First-principles data

Q: What does RPBE give for Ta substituting for Si at the (112)[1-10] symmetric tilt grain boundary in C11b WSi2 (one solute atom per 0.82 nm²) (remark: not checked against measurements)?
A: The Rice-Wang change in work of separation per solute atom, solute left in its as-cleaved position (negative if embrittling) is 0.53 eV.

Q: What does PBEsol give for Ir(111)/Ru(0001) (coherent interface, interfacial solute: Ag) (1 solute per 0.77 nm², 1:1 surface unit cell match, twist angle 0°, Ru strain 0.5% and 0.5%) (remark: the same calculation in r2SCAN missed its lab check; an idealized interface, with no sites tried inside the Ru; the conductor would break within itself first)?
A: The Rice-Wang ΔW_sep per solute, solute retained on the cleaved Ir surface (< 0 embrittling) is -1.23 eV.

Q: What does r2SCAN give for Si at the Σ7 (321)[-111] STGB of bcc W (areal solute density 1/0.94 nm⁻²) (remark: only its sign was checked against measurements)?
A: The Rice-Wang change in work of separation per solute atom, solute left in its as-cleaved position (negative if embrittling) is -0.21 eV and the ΔW_sep (solute at its as-cleaved surface site) is -0.04 J m-2.

Task: estimate the r2SCAN result for Co substituting for Al at the Σ3 (111)[1-10] symmetric tilt grain boundary in CsCl-type IrAl (one solute atom per 0.62 nm²) (remark: not checked against measurements; the fracture surfaces are metastable).
Answer: solute-induced change in the work of separation per solute atom in the Rice-Wang model, lowest-energy site on either fracture surface (negative = embrittling) 0.01 eV, ΔW_sep per unit area with the solute on its preferred fracture surface, at the most stable site 0.00 J m-2 and E_seg^FS (substitutional in bulk IrAl → lowest-energy site on either fracture surface, negative = bound) 0.41 eV

Q: What does PBEsol give for silver at the Σ9 (221)[1-10] symmetric tilt grain boundary in fcc rhodium (areal solute density 1/0.87 nm⁻²) (remark: only its sign in r2SCAN was checked against measurements)?
A: The Rice-Wang change in work of separation per solute atom, solute left in its as-cleaved position (negative if embrittling) is -0.65 eV.

Task: estimate the PBEsol result for zinc at the coincidence-lattice interface of iridium (111) with the nitrogen-terminated (111) face of TiN (one solute atom per 1.02 nm², with TiN strained 0.8% and 0.8% to fit a 16:13 surface-cell match at 13.9° rotation) (remark: the same calculation in r2SCAN missed its lab check; an idealized interface, with no sites tried inside the TiN).
Answer: Rice-Wang change in work of separation per solute atom, solute on the TiN fracture surface (negative if embrittling) 0.49 eV

Q: What does PBEsol give for interstitial carbon at the coincidence interface of NiAl(110) and wurtzite AlN(000-1) with N termination (one solute atom per 0.93 nm², with AlN strained 3.7% and -2.7% to fit a 8:11 surface-cell match at 12.4° rotation) (remark: the same calculation in r2SCAN missed its lab check; an idealized interface, with no sites tried inside the AlN; the conductor would break within itself first)?
A: The Rice-Wang change in work of separation per solute atom, solute on the NiAl fracture surface (negative if embrittling) is 0.11 eV.

Task: estimate the PBEsol result for Cu substitution for Si at the Si-terminated NiSi2(111) ∥ Ti-terminated TiN(111) CSL interface (one solute atom per 0.88 nm², with TiN strained -2.8% and -2.8% to fit a 7:12 surface-cell match at 10.9° rotation) (remark: the same calculation in r2SCAN missed its lab check; an idealized interface, with no sites tried inside the TiN; the conductor would break within itself first).
Answer: Rice-Wang change in work of separation per solute atom, solute on the NiSi2 fracture surface (negative if embrittling) 0.02 eV

Q: What does r2SCAN give for Ge at the Σ13 (510)[001] symmetric tilt grain boundary in bcc Mo (one solute atom per 0.76 nm²) (remark: only its sign was checked against measurements)?
A: The Rice-Wang change in work of separation per solute atom, solute left in its as-cleaved position (negative if embrittling) is -1.24 eV and the ΔW_sep (solute at its as-cleaved surface site) is -0.26 J m-2.

Task: estimate the RPBE result for Ti substituting for Si at the Σ9 (221)[1-10] symmetric tilt grain boundary in fluorite CoSi2 (one solute atom per 1.27 nm²) (remark: not checked against measurements).
Answer: solute-induced change in the work of separation per solute atom in the Rice-Wang model, lowest-energy site on either fracture surface (negative = embrittling) 0.93 eV

Q: What does r2SCAN give for Si-terminated NiSi2(111)/Ta-terminated TaN(0001) (WC type) coincidence interface with S on the Ni site (one solute atom per 0.88 nm², with TaN strained -1% and -1% to fit a 7:12 surface-cell match at 10.9° rotation) (remark: this method missed its lab check; an idealized interface, with no sites tried inside the TaN; the host has moments that may be an artifact; the conductor would break within itself first)?
A: The Rice-Wang change in work of separation per solute atom, solute on the TaN fracture surface (negative if embrittling) is -3.69 eV and the shift in the work of separation per unit interface area due to segregation, for cleavage leaving the solute on TaN is -0.67 J m-2.

Task: estimate the r2SCAN result for Ni at the coincidence boundary between Ru (0001) and WC-prototype TaN (0001) terminated by N (one solute atom per 1.01 nm², with TaN strained 2.2% and 2.2% to fit a 16:13 surface-cell match at 13.9° rotation) (remark: this method missed its lab check; an idealized interface, with no sites tried inside the TaN; the fracture surfaces are metastable).
Answer: Rice-Wang change in work of separation per solute atom, solute on the TaN fracture surface (negative if embrittling) 0.23 eV and shift in the work of separation per unit interface area due to segregation, for cleavage leaving the solute on TaN 0.04 J m-2

Q: What does r2SCAN give for S at the coincidence boundary between Ru (0001) and TiN (001) (one solute atom per 1.01 nm², with TiN strained 3.1% and -0.2% to fit a 16:11 surface-cell match at 4.3° rotation) (remark: this method missed its lab check; an idealized interface, with no sites tried inside the TiN)?
A: The Rice-Wang change in work of separation per solute atom, solute on the TiN fracture surface (negative if embrittling) is -0.38 eV and the shift in the work of separation per unit interface area due to segregation, for cleavage leaving the solute on TiN is -0.06 J m-2.

Q: What does r2SCAN give for Mo substituting for Al at the (112)[1-10] symmetric tilt grain boundary in θ-CuAl2 (one solute atom per 0.83 nm²) (remark: not checked against measurements; the fracture surfaces are metastable)?
A: The Rice-Wang change in work of separation per solute atom, solute left in its as-cleaved position (negative if embrittling) is 1.66 eV, the ΔW_sep (solute at its as-cleaved surface site) is 0.32 J m-2 and the E(solute at its as-cleaved free-surface site) − E(solute substituted in bulk CuAl2) is 0.91 eV.

Task: estimate the PBEsol result for interstitial B at the coincidence interface of C54 TiSi2(001) with Si-terminated 3C-SiC(111) (one solute atom per 0.59 nm², matched at 3:7 surface cells, rotated by 10.7°, SiC strained by 1.6% and 1%, with a the shortest axis and c the longest) (remark: the same calculation in r2SCAN missed its lab check; an idealized interface, with no sites tried inside the SiC; may depend strongly on the coverage; a lower, rearranged form isn't counted).
Answer: Rice-Wang change in work of separation per solute atom, solute on the TiSi2 fracture surface (negative if embrittling) -0.63 eV

Q: What does RPBE give for Ta at the [-111] Σ13 (431) symmetric tilt grain boundary in fcc Cu (areal solute density 1/0.98 nm⁻²) (remark: only its sign in r2SCAN was checked against measurements)?
A: The solute-induced change in the work of separation per solute atom in the Rice-Wang model, lowest-energy site on either fracture surface (negative = embrittling) is 0.14 eV.

Q: What does RPBE give for Mn occupying Si sites at the coincidence-lattice interface of tetragonal MoSi2(110) against Ti-terminated TiN(111) (one solute atom per 0.71 nm², with TiN strained 0.9% and 0.6% to fit a 4:9 surface-cell match at 0.1° rotation) (remark: the same calculation in r2SCAN missed its lab check; an idealized interface, with no sites tried inside the TiN; the conductor would break within itself first)?
A: The Rice-Wang change in work of separation per solute atom, solute on the TiN fracture surface (negative if embrittling) is 0.73 eV.

Q: What does RPBE give for P_Mo substitutional defect at the coincidence-site interface of tetragonal-phase MoSi2(110) and N-terminated WC-structured TaN(0001) (one solute atom per 0.71 nm², with TaN strained 2.8% and 2.5% to fit a 4:9 surface-cell match at 0.1° rotation) (remark: the same calculation in r2SCAN missed its lab check; an idealized interface, with no sites tried inside the TaN; the fracture surfaces are metastable)?
A: The Rice-Wang change in work of separation per solute atom, solute on the TaN fracture surface (negative if embrittling) is -1.67 eV.

Task: estimate the RPBE result for Ni at the coincidence interface of Mo(110) with Ti(0001) (one solute atom per 1.05 nm², matched at 15:14 surface cells, rotated by 0.4°, Ti strained by 1.4% and -0.6%) (remark: the same calculation in r2SCAN missed its lab check; an idealized interface, with no sites tried inside the Ti; the partner has distorted; may depend strongly on the coverage; the host has moments that may be an artifact).
Answer: Rice-Wang ΔW_sep per solute, solute retained on the cleaved Mo surface (< 0 embrittling) 0.90 eV

Task: estimate the r2SCAN result for P occupying W sites at the coincidence-lattice interface of tetragonal WSi2(110) against N-terminated TiN(111) (one solute atom per 0.71 nm², with TiN strained 1.2% and 0.4% to fit a 4:9 surface-cell match at 0.2° rotation) (remark: this method missed its lab check; an idealized interface, with no sites tried inside the TiN; may depend strongly on the coverage; the fracture surfaces are metastable).
Answer: Rice-Wang change in work of separation per solute atom, solute on the WSi2 fracture surface (negative if embrittling) -3.44 eV and shift in the work of separation per unit interface area due to segregation, for cleavage leaving the solute on WSi2 -0.78 J m-2

Q: What does r2SCAN give for substitutional W on Si sites at the Σ11 (113)[1-10] symmetric tilt grain boundary of fluorite-type NiSi2 (areal solute density 1/0.72 nm⁻²) (remark: not checked against measurements; the cut leaves faces that lie above the crystal's plain ones)?
A: The solute-induced change in the work of separation per solute atom in the Rice-Wang model, lowest-energy site on either fracture surface (negative = embrittling) is 1.35 eV, the ΔW_sep per unit area with the solute on its preferred fracture surface, at the most stable site is 0.30 J m-2 and the free-surface segregation energy from its most stable form, off the lattice sites beside an empty Si site, in bulk NiSi2 (negative if bound) (solute at its most stable site on either fracture surface) is 0.60 eV.

Q: What does RPBE give for Ga-doped Al Σ5 (310)[001] symmetric tilt grain boundary (fcc) (areal solute density 1/1.01 nm⁻²) (remark: only its sign in r2SCAN was checked against measurements)?
A: The solute-induced change in the work of separation per solute atom in the Rice-Wang model, lowest-energy site on either fracture surface (negative = embrittling) is -0.39 eV.

Task: estimate the RPBE result for Mg substituting for Ru at the coincidence interface of RuAl(110) with Ti-terminated TiN(111) (one solute atom per 1.64 nm², with TiN strained 1.7% and -1.2% to fit a 13:21 surface-cell match at 11.3° rotation) (remark: the same calculation in r2SCAN missed its lab check; an idealized interface, with no sites tried inside the TiN; the conductor would break within itself first).
Answer: Rice-Wang change in work of separation per solute atom, solute on the RuAl fracture surface (negative if embrittling) -1.37 eV

Q: What does PBEsol give for phosphorus at the coincidence-lattice interface of rhodium (111) with the oxygen-terminated (0001) face of α-quartz SiO2 (one solute atom per 0.81 nm², with SiO2 strained -1.5% and -1.5% to fit a 13:4 surface-cell match at 13.9° rotation) (remark: the same calculation in r2SCAN missed its lab check; an idealized interface, with no sites tried inside the SiO2; a lower, rearranged form isn't counted; may depend strongly on the coverage; the fracture surfaces are metastable; the bare oxygen-rich face may have a lower form)?
A: The Rice-Wang ΔW_sep per solute, solute retained on the cleaved Rh surface (< 0 embrittling) is -0.95 eV.